First-principles data

1. S1 Se2 Te2 Zn5 (space group P1), P1 configuration, 61% heteroatomic pairs: GW (G0W0@r²SCAN) calculated band-gap energy 2.57 eV
2. carbon dioxide (space group P4$_2$/mnm): DD-r²SCANH calculated band-gap energy 11.78 eV
3. caesium manganese chloride (space group Pm$\bar{3}$m), +3% (001) biaxial strain, out-of-plane dimension fixed: HSE06 hybrid DFT calculated band-gap energy 5.29 eV
4. Mo3 S2 Se6 Sn1 (space group P$\bar{6}$m2): r²SCAN+rVV10 calculated band-gap energy 0.00 eV